{"compound": "bixbyite In2O3", "space_group": "Ia-3", "system": "vacancy of In next to interstitial H, in its lowest form at each charge", "method": "r2SCAN", "remark": "not checked against measurements", "lowest principal value of the elastic dipole (positive if it expands the crystal) (charge -2, Fermi level at the valence band top) [eV]": -1.2, "middle principal value of the elastic dipole (positive if it expands the crystal) (charge -2, Fermi level at the valence band top) [eV]": 3.8, "highest principal value of the elastic dipole (positive if it expands the crystal) (charge -2, Fermi level at the valence band top) [eV]": 4.4}
{"compound": "gaseous AlCl2(C2H4)", "system": "name: dichloro(ethylene)aluminium", "method": "ωB97M-V//ωB97X-D3(BJ)", "remark": "not checked against measurements", "adiabatic ionization energy [eV]": 7.11}
{"compound": "β-trisilicon tetranitride", "system": "Ta interstitial defect (Ta_i), most stable configuration of each charge state", "method": "HSE06", "remark": "the supercell may bias an open shell's anisotropy; not checked against measurements", "slope of the formation energy with tensile biaxial strain in the (001) plane (charge +2, Fermi level at the valence band top) [meV/%]": -120, "slope of the formation energy with tensile strain under uniaxial stress along [100] (charge +2, Fermi level at the valence band top) [meV/%]": -34}
{"compound": "one In atom on free-standing graphene with a six-atom hole (one ring) whose 6 rim atoms each carry one H", "method": "rev-vdW-DF2 on r²SCAN+rVV10 geometries", "remark": "the same calculation in r2SCAN+rVV10 missed its lab check", "binding energy (at its deepest site, against the free atom, positive if bound) [eV]": 1.05, "energy relative to the free atom (at the transition state for passing through) [eV]": 1.24, "energy relative to an adatom on the pristine sheet (at its deepest site) [eV]": -0.11, "energy relative to an adatom on the pristine sheet (at the transition state for passing through) [eV]": 2.18}
{"compound": "regular Si–O bond near the interface between amorphous InGaZnO4 and amorphous SiO2 on top of it", "system": "0.4 Å into the amorphous InGaZnO4 from interface 1, total charge 0, reaction: among the atoms of Si-O + a free H atom, a step that breaks In-O, In-O and Zn-O and forms In-O, Zn-O, Zn-O and O-H", "method": "RPBE", "remark": "one path at one site in one model; not checked against measurements", "energy of the initial state relative to the neutral site alone and a free H atom [eV]": 0.70}
{"compound": "unimolecular gas-phase decomposition of NbO2(OH) to NbO2 + OH", "method": "r²SCAN-D4//ωB97X-D3(BJ)", "remark": "not checked against measurements", "bond dissociation energy at 0 K [eV]": 4.84}
{"compound": "Mo(C2H4)Cl3 on Mo(110)", "method": "RPBE//rev-vdW-DF2", "remark": "the same calculation in rev-vdW-DF2 missed its lab check", "formation energy (against Mo(s), CH4(g), HCl(g) and H2(g)) [eV]": -1.38}
{"compound": "BN", "space_group": "F-43m", "system": "Sn on B's site, charge +1, no free-carrier scattering", "method": "PBEsol (partly with r²SCAN force constants) + T-matrix and Boltzmann transport", "remark": "the same calculation in r2SCAN missed its lab check on dopants that give free carriers; the defect's scattering is probably a little low; from a small supercell, whose images affect the defect strongly", "lattice thermal conductivity at 300 K (1e17 defects/cm³) [W/(m K)]": 861, "lattice thermal conductivity at 300 K (1e18 defects/cm³) [W/(m K)]": 821, "lattice thermal conductivity at 300 K (1e19 defects/cm³) [W/(m K)]": 665, "lattice thermal conductivity at 300 K (1e20 defects/cm³) [W/(m K)]": 312, "lattice thermal conductivity at 300 K (1e21 defects/cm³) [W/(m K)]": 78.4}